| Formula | Space group | Functional | Bulk modulus [GPa] |
|---|---|---|---|
| BaCaPd2Al4 | No. 38 | HSE | 51 |
| ZnBiP | I212121 | MACE-MPA-0 (machine-learned potential) | 39 |
| ZrNiB4 | No. 65 | PET-OMat-S (machine-learned potential) | 234 |
| V2PdAgS4 | No. 164 | GGA-PBEsol | 117 |
| V2PdCuS4 | No. 164 | GGA-PBEsol | 122 |
| PdAuSn4 | No. 123 | HSE | 78 |
| RbNaCdTe2 | No. 119 | PET-MAD-S 1.6+D3(BJ) (machine-learned potential) | 20 |
| GaAlB2P4 | No. 38 | GGA-PBEsol | 117 |
| ScMoCr4 | F-43m | HSE | 234 |
| CsSr2SbO | No. 123 | MACE-MPA-0 (machine-learned potential) | 37 |
| TiSn3C4 | No. 156 | PET-OMAD-S (machine-learned potential) | 138 |
| GaAlO3 | No. 148 | GGA-PBEsol | 230 |